First-principles data

1. LaYAl2O6 (space group #123): MACE-MPA-0 (machine-learned potential) enthalpy of mixing ΔH_mix from the Pm-3m end members LaAlO3 and YAlO3 2.918 meV per atom
2. La3YAl4O12 (space group #229): HSE06 hybrid DFT (remark: doubtful: it includes the strain energy of another functional's geometry) enthalpy of mixing ΔH_mix from the Pm-3m end members LaAlO3 and YAlO3 3.939 meV per atom